With LAK on r²SCAN geometries, we obtain for a Zn atom (bonded to 4 O at 1.94 to 2.07 Å) in amorphous In-Zn mixed oxide with a molar In-to-Zn ratio of 1:5 (no defects, quench #5) (remark: such values missed their lab check; a learned potential made the glass) a ⁶⁷Zn quadrupole coupling constant (C_Q) of 15.0 MHz.
With LAK on r²SCAN geometries, we obtain for a Zn atom (bonded to 4 O; 2.24 Å from the defect) at an O vacancy (charge +2; the missing O was bonded to 1 In, 2 Ga and 1 Zn; nearest metals Zn at 2.2 Å, Ga at 2.3 Å, Ga at 2.3 Å, In at 2.5 Å and Ga at 3.3 Å) in a-In–Ga–Zn–O with cation ratio In:Ga:Zn = 2:3:1 (remark: such values missed their lab check; a learned potential made the glass; includes a lasting rearrangement of the glass) a ⁶⁷Zn quadrupole coupling constant (C_Q) of 25.4 MHz.
Calculations on a Zn atom (bonded to 4 O at 1.92 to 2.10 Å) (the higher in coupling of 2 such) in amorphous Ga-Zn mixed oxide with a molar Ga-to-Zn ratio of 1:2 (no defects, quench #6) with LAK on r²SCAN geometries (remark: such values missed their lab check; a learned potential made the glass) yield a ⁶⁷Zn quadrupole coupling constant (C_Q) of 18.9 MHz.
With LAK on r²SCAN geometries, we obtain for a Zn atom (bonded to 4 O and 1 H; to 5 O without the defect; 1.79 Å from the defect) at an O vacancy holding one H (charge +1; as H on metal; the missing O was bonded to 1 In, 1 Ga and 2 Zn; nearest metals Zn at 1.9 Å, Zn at 1.9 Å, In at 2.2 Å, Ga at 2.5 Å and Ga at 3.6 Å) in a-In–Ga–Zn–O with cation ratio In:Ga:Zn = 1:4:1 (remark: such values missed their lab check; a learned potential made the glass) a ⁶⁷Zn quadrupole coupling constant (C_Q) of -19.7 MHz.
With LAK on r²SCAN geometries, we obtain for a Zn atom (bonded to 4 O; 2.82 Å from the defect) at an O vacancy (charge +2; the missing O was bonded to 4 Zn; nearest metals Zn at 2.4 Å, Zn at 2.8 Å, Zn at 3.0 Å, Zn at 3.1 Å and Ga at 3.6 Å) in a-In–Ga–Zn–O with cation ratio In:Ga:Zn = 1:3:6 (remark: such values missed their lab check; a learned potential made the glass; includes a lasting rearrangement of the glass) a ⁶⁷Zn quadrupole coupling constant (C_Q) of 28.4 MHz.
With HSE06 on r²SCAN geometries, we obtain for a Zn atom (bonded to 3 O; to 4 O without the defect; 1.48 Å from the defect) at an O vacancy (charge 0; the missing O was bonded to 1 Ga and 2 Zn; nearest metals Ga at 1.4 Å, Zn at 1.5 Å, Zn at 2.1 Å, Zn at 3.1 Å and In at 3.5 Å) in amorphous In-Ga-Zn oxide (In:Ga:Zn = 2:1:3) (remark: such values missed their lab check; a learned potential made the glass; the sign means little, as η is near 1) a ⁶⁷Zn quadrupole coupling constant (C_Q) of -19.2 MHz.
With HSE06 on r²SCAN geometries, we obtain for a Zn atom (with a share of the trapped electrons; neighbours O at 2.03, 2.05 and 2.05 Å; nearest metal Zn at 2.54 Å; 1.27 Å from the defect) at an O vacancy (charge 0; the missing O was bonded to 4 Zn; nearest metals Zn at 1.3 Å, Zn at 1.7 Å, Zn at 1.8 Å, Zn at 2.9 Å and Zn at 3.5 Å) in amorphous Ga-Zn mixed oxide with a molar Ga-to-Zn ratio of 1:5 (remark: such values missed their lab check; a learned potential made the glass) a ⁶⁷Zn quadrupole coupling constant (C_Q) of 16.6 MHz and an EFG asymmetry parameter η of 0.57.
With LAK on r²SCAN geometries, we obtain for a Zn atom (bonded to 4 O and 1 H; to 5 O without the defect; 1.92 Å from the defect) at an O vacancy holding two H (charge +2; as one H on metal and a hydroxyl; the missing O was bonded to 2 Ga and 1 Zn; nearest metals Ga at 1.7 Å, Zn at 2.0 Å, Ga at 2.5 Å, Zn at 2.9 Å and Ga at 3.1 Å) in amorphous Ga-Zn mixed oxide with a molar Ga-to-Zn ratio of 2:1 (remark: such values missed their lab check; a learned potential made the glass; includes a lasting rearrangement of the glass) a ⁶⁷Zn quadrupole coupling constant (C_Q) of 23.0 MHz.
With LAK on r²SCAN geometries, we obtain for a Zn atom (bonded to 4 O; 2.43 Å from the defect) at an O vacancy with one H 3.8 Å away (charge -1; as H on metal; the missing O was bonded to 1 In, 1 Ga and 2 Zn; the metals nearest to the vacant site are Zn at 1.6 Å, In at 1.6 Å, Zn at 2.1 Å, Zn at 2.4 Å and Ga at 2.9 Å) in amorphous In-Ga-Zn oxide (In:Ga:Zn = 1:1:4) (remark: such values missed their lab check; a learned potential made the glass; it may ionize in a larger cell; metals trap two of the electrons, and in HSE06 such forms are almost never as stable as charge +1) a ⁶⁷Zn quadrupole coupling constant (C_Q) of 32.2 MHz.
Calculations on a Zn atom (with a share of the trapped electrons; neighbours O at 1.86, 1.99 and 2.01 Å; nearest metal In at 2.66 Å; 5.62 Å from the defect) at interstitial H (charge -1; as a hydroxyl; nearest metals In at 2.5 Å, In at 2.7 Å, In at 2.8 Å, In at 2.8 Å and In at 3.1 Å) in amorphous In-Zn oxide (In:Zn = 1:1) with DFT (r2SCAN) (remark: such values missed their lab check; a learned potential made the glass; it may ionize in a larger cell; metals trap two of the electrons, and in HSE06 such forms are almost never as stable as charge +1) yield a ⁶⁷Zn quadrupole coupling constant (C_Q) of -23.8 MHz and an EFG asymmetry parameter η of 0.22.
With DFT (r2SCAN), we obtain for a Zn atom (bonded to 4 O; 3.92 Å from the defect) at an O vacancy holding two H (charge 0; as two H on metals; the missing O was bonded to 2 Ga and 1 Zn; nearest metals Ga at 1.7 Å, Ga at 2.9 Å, Ga at 3.1 Å, Zn at 3.6 Å and Ga at 3.7 Å) in amorphous Ga-Zn oxide (Ga:Zn = 1:1) (remark: such values missed their lab check; a learned potential made the glass; includes a lasting rearrangement of the glass) a ⁶⁷Zn quadrupole coupling constant (C_Q) of 12.2 MHz and an EFG asymmetry parameter η of 0.65.
Calculations on a Zn atom (bonded to 4 O; 3.64 Å from the defect) at an O vacancy (charge 0; the missing O was bonded to 2 Ga and 1 Zn; nearest metals Ga at 1.2 Å, Ga at 1.6 Å, Zn at 2.5 Å, Ga at 3.1 Å and Ga at 3.3 Å) in amorphous Ga-Zn mixed oxide with a molar Ga-to-Zn ratio of 5:1 with LAK on r²SCAN geometries (remark: such values missed their lab check; a learned potential made the glass) yield a ⁶⁷Zn quadrupole coupling constant (C_Q) of -16.5 MHz.
Calculations on a Zn atom (bonded to 4 O; to 5 O without the defect; 2.27 Å from the defect) at an O vacancy (charge 0; the missing O was bonded to 2 Ga and 2 Zn; nearest metals Zn at 1.5 Å, Ga at 1.5 Å, Zn at 2.3 Å, Ga at 2.3 Å and Ga at 3.5 Å) in a-In–Ga–Zn–O with cation ratio In:Ga:Zn = 1:3:2 with DFT (r2SCAN) (remark: such values missed their lab check; a learned potential made the glass; the sign means little, as η is near 1) yield a ⁶⁷Zn quadrupole coupling constant (C_Q) of -16.8 MHz and an EFG asymmetry parameter η of 0.95.
With r²SCAN with semicore states, we obtain for a Zn atom (bonded to 4 O at 1.96 to 2.11 Å) in amorphous In-Zn mixed oxide with a molar In-to-Zn ratio of 1:2 (no defects, quench #5) (remark: such values missed their lab check; a learned potential made the glass; the sign means little, as η is near 1) a ⁶⁷Zn quadrupole coupling constant (C_Q) of 24.1 MHz.
With HSE06 on r²SCAN geometries, we obtain for a Zn atom (bonded to 4 O; 3.94 Å from the defect) at interstitial H (charge -1; as H on metal; nearest metals Ga at 1.6 Å, In at 2.2 Å, Zn at 2.6 Å, Zn at 2.7 Å and Ga at 3.6 Å) in a-In–Ga–Zn–O with cation ratio In:Ga:Zn = 1:1:2 (remark: such values missed their lab check; a learned potential made the glass; usually not the lowest form at this charge; includes a lasting rearrangement of the glass) a ⁶⁷Zn quadrupole coupling constant (C_Q) of -19.8 MHz.
Calculations on a Zn atom (bonded to 4 O; 3.86 Å from the defect) at interstitial H (charge +1; as a hydroxyl; nearest metals Zn at 2.4 Å, Zn at 2.5 Å, Zn at 2.7 Å, In at 2.8 Å and Zn at 3.0 Å) in amorphous In-Zn oxide (In:Zn = 1:3) with DFT (r2SCAN) (remark: such values missed their lab check; a learned potential made the glass) yield a ⁶⁷Zn quadrupole coupling constant (C_Q) of -15.1 MHz and an EFG asymmetry parameter η of 0.84.
Calculations on a Zn atom (neighbours O at 1.83, 1.91 and 2.05 Å; nearest metal Ga at 3.13 Å; 2.4 Å from the defect) at an O vacancy (charge +2; the missing O was bonded to 2 In, 1 Ga and 1 Zn; nearest metals In at 2.3 Å, In at 2.3 Å, Ga at 2.3 Å, Zn at 2.4 Å and Ga at 3.6 Å) in a-In–Ga–Zn–O with cation ratio In:Ga:Zn = 3:2:1 with DFT (r2SCAN) (remark: such values missed their lab check; a learned potential made the glass; includes a lasting rearrangement of the glass; the sign means little, as η is near 1) yield a ⁶⁷Zn quadrupole coupling constant (C_Q) of 48.4 MHz and an EFG asymmetry parameter η of 0.87.
With LAK on r²SCAN geometries, we obtain for a Zn atom (bonded to 3 O at 1.82 to 2.06 Å) in a-In–Ga–Zn–O with cation ratio In:Ga:Zn = 5:1:6 (no defects, quench #5) (remark: such values missed their lab check; a learned potential made the glass; the sign means little, as η is near 1) a ⁶⁷Zn quadrupole coupling constant (C_Q) of 52.2 MHz.
Calculations on a Zn atom (with a share of the trapped electrons; neighbours O at 1.94, 2.05 and 2.08 Å; nearest metal Zn at 2.41 Å; 1.74 Å from the defect) at an O vacancy with one H 3.7 Å away (charge -1; as H on metal; the missing O was bonded to 1 In and 2 Zn; the metals nearest to the vacant site are Zn at 1.7 Å, In at 1.8 Å, Zn at 1.8 Å, Zn at 3.0 Å and In at 3.4 Å) in amorphous In-Zn oxide (In:Zn = 2:1) with DFT (r2SCAN) (remark: such values missed their lab check; a learned potential made the glass; it may ionize in a larger cell; metals trap two of the electrons, and in HSE06 such forms are almost never as stable as charge +1; the sign means little, as η is near 1) yield a ⁶⁷Zn quadrupole coupling constant (C_Q) of -12.6 MHz and an EFG asymmetry parameter η of 0.86.